First-principles data

crystal & space group & method & largest single-site spin moment (m$_{max}$) [Bohr magnetons] \\
\hline
orthorhombic YNi$_2$Ge & Pnma & GGA-PBE & 0.000 \\